[r2SCAN+SOC] KCdCO3F [P-6c2], Ba substituting for K, 1 in 6: energy of substitution = -0.89 eV
[DFT (LDA)] monoclinic Ge₇S₂Te₅ [Cm, No. 8], Bi substitutional on Te (Bi(Te)) (site 3 of 5), substituted fraction x = 1/15 (remark: doubtful: it includes the strain energy of another functional's geometry): energy of substitution = 1.37 eV
[DFT-PBEsol] orthorhombic Pd₂Cu₃Ga₈ [Cmmm, No. 65], Zn substitutional on Ga (Zn(Ga)) (next to 4 Cu, 4 Ga and 2 Pd), substituted fraction x = 1/16: energy of substitution = 0.08 eV
[optPBE-vdW] tetragonal MnFeSi₂ [P4/mmm, No. 123], Co substitutional on Fe (Co(Fe)), substituted fraction x = 1/8 (remark: doubtful: it includes the strain energy of another functional's geometry): energy of substitution = -0.20 eV
[rev-vdW-DF2] monoclinic NbW₂S₃Te₃ [Cm, No. 8], Se substitutional on S (Se(S)) (site 2 of 3), substituted fraction x = 1/9 (remark: doubtful: it includes the strain energy of another functional's geometry): energy of substitution = 0.59 eV
[DFT-PBEsol] trigonal NbGe₂ [P3₂12, No. 153], Bi substitutional on Ge (Bi(Ge)), substituted fraction x = 1/18: energy of substitution = 1.84 eV
[N12] PtSeTe [C2/m], Br substituting for Te, 1 in 12 (remark: doubtful: it includes the strain energy of another functional's geometry): energy of substitution = 0.42 eV
[r2SCAN+D3(BJ)] 6R-TaSe₂ [R3m, No. 160], Ge substitutional on Se (Ge(Se)) (site 1 of 4), substituted fraction x = 1/16 (remark: doubtful: the cells may differ in a second way, such as a distortion that only some of them made, so their differences needn't come from the stated change): energy of substitution = 2.38 eV
[DFT-r2SCAN] luzonite Cu₃AsS₄, In substitutional on Cu (In(Cu)) (site 1 of 2), substituted fraction x = 1/12: energy of substitution = 0.29 eV
[r2SCAN+rVV10] tetragonal Rh₃Al [I4/mmm, No. 139], Hg substitutional on Al (Hg(Al)), substituted fraction x = 1/8: energy of substitution = 2.52 eV
[PET-OMat-S+D3(BJ) (machine-learned potential)] Bi2O2ClBr [P4mm], Pb substituting for Bi (site 2 of 2), 1 in 8: energy of substitution = 0.64 eV
[DFT-PBEsol] α-GeTe [R3m], Ag substituting for Ge, 1 in 16: energy of substitution = 0.26 eV
[PET-OMAD-S (machine-learned potential)] Au2ZnGa2 [P63/mmc], Cu substituting for Au, 1 in 12: energy of substitution = 0.51 eV
[DFT-PBEsol] hexagonal Sc₂Ni₃Zn [P6₃/mmc, No. 194], Ti substitutional on Sc (Ti(Sc)), substituted fraction x = 1/12: energy of substitution = 0.60 eV
[DFT-r2SCAN] zinc-blende CdS [F4̄3m, No. 216], vanadium substitutional on Cd, substituted fraction x = 1/16: energy of substitution = 0.46 eV
[DFT-r2SCAN] stibnite Sb2S3 [Pnma], Au substituting for Sb (5-fold site), 1 in 16 (remark: doubtful: it includes the strain energy of another functional's geometry): energy of substitution = 1.72 eV
[DFT-HSE06] Y5AgZn2 [Fmmm], Al substituting for Zn, 1 in 8: energy of substitution = -0.31 eV
[DFT-PBEsol] W [Pm-3n], Na substituting for W (14-fold site), 1 in 32: energy of substitution = 4.41 eV
[DFT-r2SCAN] orthorhombic La₃In₅ [Cmcm, No. 63], Ge substitutional on In (Ge(In)) (site 3 of 3), substituted fraction x = 1/20: energy of substitution = -0.36 eV
[DFT (LDA)] La2OS2 [Ibam], P substituting for O, 1 in 6 (remark: doubtful: it includes the strain energy of another functional's geometry): energy of substitution = 6.89 eV
[r2SCAN+D3(BJ)-ATM] hexagonal TeO₃ [P6₃22, No. 182], vanadium substitutional on Te, substituted fraction x = 1/12: energy of substitution = -2.98 eV
[PET-OMat-S (machine-learned potential)] rhombohedral K₂PbHgCl₆ [R3, No. 146], Ba substitutional on K (Ba(K)) (site 2 of 2), substituted fraction x = 1/6 (remark: doubtful: it relaxed to a cell whose proportions differ from the given one's by over 8%): energy of substitution = -2.04 eV
[DFT-HSE06] HfTi2NbN4 [Cmmm], Se substituting for N (next to 2 Hf, 2 Nb and 2 Ti), 1 in 16: energy of substitution = 4.31 eV
[DFT-PBEsol] orthorhombic Ba₂Au₄ZnGa₃ [C222, No. 21], Al substitutional on Ga (Al(Ga)) (4-fold site), substituted fraction x = 1/9: energy of substitution = -0.02 eV